Computed values

[r²SCAN] near-interface Ge DB (three Ge back bonds) with extra H in SiO2/Ge(001), in the germanium, 1.0 Å away from interface 2 (remark: one site in one model; this method missed its lab check): Ge-H bond length (charge state 0) = 1.520 Å, harmonic Ge-H stretch wavenumber (charge state 0) = 2157 cm-1, anharmonic Ge-H stretch wavenumber (charge state 0) = 2091 cm-1, harmonic Ge-D stretch wavenumber (charge state 0) = 1536 cm-1, anharmonic Ge-D stretch wavenumber (charge state 0) = 1503 cm-1
[DD-r2SCAN] 4H-carborundum, complex of an As atom occupying a Si lattice site and a P atom occupying a Si lattice site (As_Si–P_Si), global-minimum configuration found for each charge state (remark: not checked against measurements): lowest principal value of the elastic dipole (positive if it expands the crystal) (charge 0) = 3.1 eV, middle principal value of the elastic dipole (positive if it expands the crystal) (charge 0) = 4.3 eV, highest principal value of the elastic dipole (positive if it expands the crystal) (charge 0) = 17.4 eV
[r2SCAN+rVV10//rev-vdW-DF2] the reaction SiH3CH3* → CH3* + SiH3* on Si-terminated IrSi(011) (axes b < a < c) precovered with 2.5 CH2CHCH2 per nm², 1.57 nm² cell (remark: not checked against measurements; the layer rearranges into a higher form than its reference, and a lower one may exist): reaction energy (each species adsorbed separately) = -1.63 eV
[r2SCAN+rVV10 + harmonic transition-state theory on rescaled r2SCAN geometries and vibrations] tungsten monocarbide in No. 187, interstitial O (O_i) diffusion, approximately isotropic, value for the fastest direction, O2 gas at 1 bar, hypothetical dilute solid solution with no compound phases (remark: not checked against measurements; a lower path may have been missed): log10 of the permeability in atoms/(m s) (100 °C) = -47.4, log10 of the permeability in atoms/(m s) (400 °C) = -18.2, log10 of the permeability in atoms/(m s) (800 °C) = -4.6
[r²SCAN] m-hafnium(IV) oxide, complex of a Sc atom occupying a Hf lattice site and an Y atom occupying a Hf lattice site (Sc_Hf–Y_Hf), global-minimum configuration found for each charge state (remark: not checked against measurements): relaxation volume (charge 0) = 8.8 Å³, slope of the formation energy with tensile biaxial strain in the (001) plane (charge 0) = -141 meV/%, slope of the formation energy with tensile strain under uniaxial stress along [100] (charge 0) = -81 meV/%
[rev-vdW-DF2] reaction Cu(P(CH3)3)(acac)(g) + 3 Al(CH3)3(g) → CuAl2(s) + Al(acac)(CH3)2(g) + P(CH3)3(g) + 7 CH3(g), acac: acetylacetonate (remark: this method missed its lab check, putting depositions too far uphill): electronic reaction energy = 9.71 eV, reaction free energy with each gas at 1 bar (200 °C) = 6.13 eV, reaction free energy with each gas at 1 bar (300 °C) = 5.51 eV, reaction free energy with each gas at 1 bar (400 °C) = 4.89 eV
[HSE06] missing oxygen atom near the interface of o-HfO2(100) on a-Al2O3, site with 2 Al and 2 Hf neighbors in amorphous Al2O3, 0.1 Å away from interface 2 (remark: one site in one model; a metastable level; this method missed its lab check): transition level above valence band of orthorhombic HfO2 (+1/0) = 4.08 eV, transition level below conduction band of orthorhombic HfO2 (+1/0) = 1.95 eV, transition level above valence band of amorphous Al2O3 (+1/0) = 3.59 eV, transition level below conduction band of amorphous Al2O3 (+1/0) = 1.85 eV
[HSE06] antiferrodistortive strontium titanium trioxide, Ir atom occupying a Ti lattice site (Ir_Ti), charge +2, spin 3/2, about C1 symmetry, nucleus: Ir with 6 O at 1.89 to 1.92 Å, part of the defect and with the most spin (remark: transition-metal guests' couplings missed their lab check; some of the distortion may be the host's own; the orbital term is left out, and may be large; the isotropic part lacks core polarization; in a test radical the isotropic part was over 25% off the all-electron value): axial ¹⁹³Ir hyperfine coupling b (A∥ = a + 2b) = 0.04 MHz
[HSE06 at r2SCAN's lattice] indium monophosphide, complex of a Be atom occupying an In lattice site and a Se atom occupying a P lattice site (Be_In–Se_P), charge 0, C3v symmetry, local vibrational mode: the highest of 4, 2-fold degenerate: harmonic wavenumber (64-site cell, one k-point) = 493 cm-1
[PBE0-D3(BJ)/SMD//B3LYP-D4] reaction in which aqueous H2O2 oxidizes the germanium–germanium bond of the GeH(GeH3)(SiH3)-GeH3 cluster model for SiGe, concerted oxidation with 3 additional explicit waters, etchant concentration 1 mol L⁻¹ (remark: this method missed its lab check; the change with temperature is unreliable; another saddle is lower in this method; ωB97M-V's barriers for Ge and SiGe are far above those from measured etch rates): log10 of the Eyring rate per bond in s⁻¹ (80 °C, 1 mol/L of etchant) = -13.1
[HISS] a Si vacancy near the interface of SiO2 on 4H-SiC(1-100), 0.2 Å into the 4H-SiC from interface 2, at a site bonded to 3 C + 1 O, Fermi level at the VBM of 4H-SiC, against Si (remark: one site in one model; not checked against measurements): formation energy (charge -2) = 13.63 eV, formation energy (charge -3) = 17.24 eV, formation energy (charge -4) = 21.46 eV
[DD-PBE0 on HSE06 geometries] zinc-blende GaP in F-43m, Li on Ga's site, charge -1, spin 1/2, about C3v symmetry, nucleus: Ga with 4 P at 2.31 to 2.38 Å, 4.6 Å from the atom with the most spin, mean of 6 alike: net spin on the atom (in its Voronoi cell) = 0.000 electrons
[HSEsol] α-Al2O3 in R-3c, La on Al's site, in its lowest form at each charge (remark: the supercell may bias an open shell's anisotropy; not checked against measurements): slope of the formation energy with tensile biaxial strain in the (001) plane (charge +2, Fermi level at the valence band top) = -376 meV/%, slope of the formation energy with tensile strain under uniaxial stress along [100] (charge +2, Fermi level at the valence band top, minimum over orientations) = -153 meV/%, slope of the formation energy with tensile strain under uniaxial stress along [100] (charge +2, Fermi level at the valence band top, maximum over orientations) = -98 meV/%
[B2GP-PLYP-D3(BJ)//ωB97X-D3(BJ)] gas-phase dissociative electron attachment e⁻ + LaH(iPr)2 → LaH(iPr) + iPr⁻ (remark: not checked against measurements): thermochemical threshold energy at 0 K = 2.86 eV
[RPBE//rev-vdW-DF2] CH3CH2OH* → CH2CH2OH* + H* on EtCp-precovered Mo(110) (2.3 EtCp/nm²), supercell area of 1.75 nm² (remark: it binds differently on the clean surface; the clean surface's cell may differ in width): energy of the transition state less that on the clean surface, both relative to the gas = 0.99 eV
[PBE0-D3(BJ)/SMD//B3LYP-D4 with 12 explicit outer waters] aqueous conversion of [MoO2(C2O4)2]²⁻ to [MoO2(C2HO4)2(C2O4)]²⁻ by uptake of one neutral C2H2O4 molecule, ligand, in any protonation state: oxalate (remark: not checked against measurements, and ωB97M-V/SMD's mean absolute error on binding constants is 2.5 log units): log10 of the equilibrium constant at 25 °C = -5.1
[GGA-PBEsol] ruthenium segregated at the Mo(110)∥N-terminated wz-AlN(000-1) coincidence interface, one impurity atom per 0.84 nm², near-coincidence match of 6:5 surface cells, in-plane rotation 19.5°, misfit accommodated by straining AlN 1.4% and -0.6% (remark: the same calculation in r2SCAN missed its lab check; an idealized interface, with no sites tried inside the AlN): Rice-Wang change in the work of separation per solute atom (negative if embrittling) (solute on the Mo fracture surface) = 0.00 eV
[r2SCAN ΔSCF] beta-trisilicon tetranitride, complex of a C atom occupying a Si lattice site and a Hf atom occupying a Si lattice site (C_Si–Hf_Si), charge 0, atom: Hf with 5 N at 2.00 to 2.37 Å, part of the defect (remark: such values missed their lab check, which had only other elements; the frozen core may make Hf's shifts 10 to 20% too large): core-level Hf 4f binding-energy shift (relative to Hf on Si's site at charge 0) = 0.32 eV, initial-state part of the Hf 4f shift (relative to Hf on Si's site at charge 0) = 0.39 eV, final-state (screening) part of the Hf 4f shift (relative to Hf on Si's site at charge 0) = -0.07 eV
[r2SCAN+rVV10] wurtzite GaN with Sr on 16.7% of the cation sites and Sn on 16.7% of the cation sites, stress-free, one quasi-random Ga32Sr8Sn8N48 cell, lowest unconstrained path found for polarization reversal in 48 formula units: volume per cation site (at the transition state) = 26.84 Å³, c/a ratio (at the transition state) = 1.616, calculated band gap (at the transition state) = 0.5 eV
[harmonic transition-state theory on rev-vdW-DF2] the reaction Si3H8* → SiH3SiH2* + SiH3* on Si-terminated PtSi(011) (axes b < a < c) precovered with 6.3 Cl per nm², 1.58 nm² cell (remark: this method missed its lab check on clean surfaces' barriers): log10 of the forward rate constant in s⁻¹ (200 °C) = -8.1, log10 of the forward rate constant in s⁻¹ (300 °C) = -4.7, log10 of the forward rate constant in s⁻¹ (400 °C) = -2.3, log10 of the reaction probability per collision from the gas (300 °C, if the layer doesn't block it) = -18.4
[r²SCAN] amorphous In-Ga mixed oxide with a molar In-to-Ga ratio of 1:1, 13 O atoms (those within 4 Å of the defect) at an O vacancy (charge +2; the missing O was bonded to 1 In and 2 Ga; nearest metals Ga at 1.8 Å, In at 1.9 Å, Ga at 2.9 Å, Ga at 3.2 Å and In at 3.7 Å) (remark: not checked against measurements; a learned potential made the glass; without the cell's charged background, about 0.2 eV higher per unit of positive charge): mean initial-state O 1s binding-energy shift (relative to the same atoms without the defect) = 0.07 eV
[rev-vdW-DF2 on r2SCAN+rVV10 geometries] Ta3N5 in the amorphous state, reaction Ta-N + H2 → Ta-H + H-N of one molecule with one Ta-N bond, for one representative 2.18 Å Ta–N bond, attacked Ta coordinated by 6 N, leaving N by 3 Ta, at 92° and 95° to the breaking bond (remark: barely checked against measurements; a learned potential made the glass; probably about 0.2 eV too low, to judge by coupled cluster on molecules; the search is unsure in glasses with a metal; the attacked bond doesn't fully break): transition-state energy (relative to the free gas and the empty glass) = 1.96 eV
[HISS + transition-state theory with a kT/h prefactor] an O vacancy near the interface of SiO2 on Si0.5Ge0.5(001) strained to Si, 0.9 Å into the Si0.5Ge0.5 from interface 1, total charge 0, reaction: Si-Si + HCl → Si-Cl + H-Si (remark: one path at one site in one model; not checked against measurements): log10 of the zero-point-corrected forward rate per second (at 125 °C) = 4.9, log10 of the zero-point-corrected forward rate per second (at 400 °C) = 8.4, log10 of the zero-point-corrected reverse rate per second (at 125 °C) = -12.8, log10 of the zero-point-corrected reverse rate per second (at 400 °C) = -2.1
[LAK on r2SCAN geometries] a-InGaZnO (In:Ga:Zn = 10:1:1), O atom (neighbours Zn at 1.86 Å (which has 4 O), In at 2.08 Å (6 O), In at 2.14 Å (4 O); 2.7 Å from the defect) at an O vacancy (charge 0; the missing O was bonded to 2 In, 1 Ga and 1 Zn; nearest metals In at 1.4 Å, Ga at 1.7 Å, In at 2.5 Å, Zn at 2.6 Å and In at 3.5 Å) (remark: such values missed their lab check; a learned potential made the glass): quadrupole coupling C_Q of ¹⁷O = 3.35 MHz, field-gradient asymmetry η = 0.73